Simulation summary

BEEF-vdW run on Hf2 Ni1 Zr1 (No. 62), (100) facet, 8.8 Å thick film finished: vacuum work function = 3.75 eV
MVS run on Nb1 Sc1 Si1 (No. 129), (100) facet, 9.6 Å thick film finished: vacuum work function = 3.85 eV
optPBE-vdW run on As1 La2 Pd2 Si1 (No. 187), (11-20) facet, 8.6 Å thick film finished: vacuum work function = 3.94 eV
HSE06 run on Al1 Ba2 Pt1 (No. 160), (11-20) facet, 4.4 Å thick film finished: vacuum work function = 2.43 eV